Simulation summary

According to DFT (r2SCAN), tetragonal Sc8Ag4Ga3Sn in P4/mmm has an energy of formation of -0.47 eV per atom.